Calculated properties

## atomic F adsorbed on chlorinated monoclinic HfO2(-111), with 2.3 terminal Cl and 6.9 bridging Cl per nm², θ = 0.76 nm⁻²
ωB97M-V//r2SCAN+rVV10 results
remark: not checked against measurements
adsorption energy (negative if bound): -2.98 eV
adsorption energy using one-half the total energy of free F2 as the zero: -2.17 eV